DFT results

With r2SCAN, we obtain for Si substituting for Cu at the coincidence interface of Al-terminated θ-CuAl2(001) with O-terminated α-quartz SiO2(0001) (one solute atom per 1.08 nm², matched at 3:5 surface cells, rotated by 15°, SiO2 strained by 3.5% and -0.4%) (remark: not checked against measurements; an idealized interface, with no sites tried inside the SiO2; the partner has distorted; the conductor would break within itself first; the fracture surfaces are metastable; the bare oxygen-rich face may have a lower form) a free-surface segregation energy from a substitutional site in bulk CuAl2 (negative if bound) (solute on the CuAl2 fracture surface) of -0.11 eV.
Calculations on Si substituting for Cu at the coincidence interface of Al-terminated θ-CuAl2(001) with two sheets of graphene (one solute atom per 1.08 nm², matched at 3:20 surface cells, rotated by 15°, graphene strained by 3.5% and -0.4%) with r2SCAN+rVV10 (remark: not checked against measurements; an idealized interface, with no sites tried inside the graphene) yield a free-surface segregation energy from a substitutional site in bulk CuAl2 (negative if bound) (solute on the CuAl2 fracture surface) of -0.05 eV.
With r2SCAN, we obtain for S substituting for Cu at the coincidence interface of Al-terminated θ-CuAl2(001) with Ti(0001) (one solute atom per 1.08 nm², matched at 3:15 surface cells, rotated by 15°, Ti strained by 0.1% and -3.6%) (remark: not checked against measurements; an idealized interface, with no sites tried inside the Ti; the partner has distorted; the host has moments that may be an artifact; the interface was relaxed in a higher electronic state; the conductor would break within itself first) a free-surface segregation energy from a substitutional site in bulk CuAl2 (negative if bound) (solute on the CuAl2 fracture surface) of -2.40 eV.